Crystal	Functional	Remark	Log10 of an upper bound on the rate constant in s⁻¹ (300 °C, in 100 Pa of N2)
the gas-phase reaction HfI3 → HfI2 + I	a collision-limit estimate on PBE0-D3(BJ) with Lindemann falloff	not checked against measurements	-18.8